{"formula": "P at the Cu/TiN coincidence phase boundary with (111) planes facing each other and N-terminated TiN", "case": "interfacial solute density of one atom per 0.66 nm², 4:3 surface cells in coincidence at 30°, TiN side strained by -2.4% and -2.4%", "xc": "RPBE", "remark": "the same calculation in r2SCAN missed its lab check; an idealized interface, with no sites tried inside the TiN", "Rice-Wang strengthening energy per solute atom (positive = strengthening, negative = embrittling), solute remaining on the Cu surface [eV]": -0.55}
{"formula": "interstitial C at the (103)[010] symmetric tilt grain boundary in C11b WSi2", "case": "one solute atom per 1.00 nm²", "xc": "GGA-PBEsol", "remark": "not checked against measurements", "change in Griffith work of interfacial separation per solute atom (Rice-Wang, negative if embrittling), solute at the energetically preferred site on either fracture surface [eV]": -1.97}
{"formula": "Cu impurity at the Sigma 3 (111) symmetric tilt boundary about [1-10] in bcc Mo", "case": "1 solute atom per 0.69 nm²", "xc": "RPBE", "remark": "only its sign in r2SCAN was checked against measurements", "change in Griffith work of interfacial separation per solute atom (Rice-Wang, negative if embrittling), solute at the energetically preferred site on either fracture surface [eV]": -0.47}
{"formula": "Al substitution for Si at the (112)[1-10] symmetric tilt GB in C11b-type MoSi2", "case": "1 solute atom per 0.82 nm²", "xc": "GGA-PBEsol", "remark": "not checked against measurements", "change in Griffith work of interfacial separation per solute atom (Rice-Wang, negative if embrittling), solute at the energetically preferred site on either fracture surface [eV]": 0.24}
{"formula": "Co substituting for Cu at the (211) twin boundary in θ-CuAl2", "case": "one solute atom per 0.74 nm²", "xc": "RPBE", "remark": "not checked against measurements", "change in Griffith work of interfacial separation per solute atom (Rice-Wang, negative if embrittling), solute at the energetically preferred site on either fracture surface [eV]": 0.04}
{"formula": "interstitial F at the Σ9 symmetric tilt grain boundary (221)[1-10] in NiAl (CsCl prototype)", "case": "1 solute atom per 0.74 nm²", "xc": "RPBE", "remark": "not checked against measurements; the cut leaves faces that lie above the crystal's plain ones", "change in Griffith work of interfacial separation per solute atom (Rice-Wang, negative if embrittling), solute at the energetically preferred site on either fracture surface [eV]": -2.48}
{"formula": "S substituting for Cu at the metastable form of the coincidence interface of Al-terminated θ-CuAl2(001) with Ta-terminated WC-type TaN(0001)", "case": "one solute atom per 1.08 nm², matched at 3:15 surface cells, rotated by 15°, TaN strained by 0.1% and -3.7%", "xc": "GGA-PBEsol", "remark": "the same calculation in r2SCAN missed its lab check; an idealized interface, with no sites tried inside the TaN; the clean interface may be only metastable; a lower, rearranged form isn't counted; the conductor would break within itself first; the fracture surfaces are metastable", "Rice-Wang ΔW_sep per solute, solute retained on the cleaved CuAl2 surface (< 0 embrittling) [eV]": -0.52}
{"formula": "interfacial Cu in the Rh(111)/SiO2(0001) coincidence interface (crystalline SiO2, α-quartz structure, O-terminated)", "case": "interfacial solute density of one atom per 0.81 nm², 13:4 surface cells in coincidence at 13.9°, SiO2 side strained by -1.5% and -1.5%", "xc": "RPBE", "remark": "the same calculation in r2SCAN missed its lab check; an idealized interface, with no sites tried inside the SiO2; the fracture surfaces are metastable; the bare oxygen-rich face may have a lower form", "Rice-Wang strengthening energy per solute atom (positive = strengthening, negative = embrittling), solute remaining on the Rh surface [eV]": -0.50}
{"formula": "interstitial H at the coincidence interface of C54 TiSi2(001) with two sheets of graphene", "case": "one solute atom per 0.59 nm², matched at 1:4 surface cells, rotated by 0.1°, graphene strained by -2.8% and -3.4%, with a the shortest axis and c the longest", "xc": "RPBE+D4", "remark": "the same calculation in r2SCAN missed its lab check; an idealized interface, with no sites tried inside the graphene", "Rice-Wang ΔW_sep per solute, solute retained on the cleaved TiSi2 surface (< 0 embrittling) [eV]": -0.32}
{"formula": "interstitial B at the coincidence interface of Al-terminated θ-CuAl2(001) with TiN(001)", "case": "one solute atom per 0.72 nm², matched at 1:4 surface cells, rotated by 0°, TiN strained by 0.3% and 0.3%", "xc": "r²SCAN", "remark": "this method missed its lab check; an idealized interface, with no sites tried inside the TiN", "Rice-Wang ΔW_sep per solute, solute retained on the cleaved CuAl2 surface (< 0 embrittling) [eV]": 0.35, "change in work of separation per unit area, solute on the CuAl2 fracture surface [J m-2]": 0.08}
{"formula": "O interstitial at the coincidence-site-lattice interface between B20 CoSi(001) and N-terminated TiN(111)", "case": "interfacial solute density of one atom per 1.15 nm², 6:15 surface cells in coincidence at 0°, TiN side strained by 1.5% and -2.4%", "xc": "RPBE", "remark": "the same calculation in r2SCAN missed its lab check; an idealized interface, with no sites tried inside the TiN; the host has moments that may be an artifact; the interface was relaxed in a higher electronic state", "Rice-Wang ΔW_sep per solute, solute retained on the cleaved CoSi surface (< 0 embrittling) [eV]": -0.90}
{"formula": "Al at the coincidence-site interface joining Mo(001) to TiN(001)", "case": "interfacial solute density of one atom per 0.79 nm², 8:9 surface cells in coincidence at 45°, TiN side strained by -0.7% and -0.7%", "xc": "r²SCAN", "remark": "this method missed its lab check; an idealized interface, with no sites tried inside the TiN", "Rice-Wang strengthening energy per solute atom (positive = strengthening, negative = embrittling), solute remaining on the Mo surface [eV]": -0.13, "change in the Griffith work of interfacial separation due to the solute (solute on the Mo fracture surface) [J m-2]": -0.03}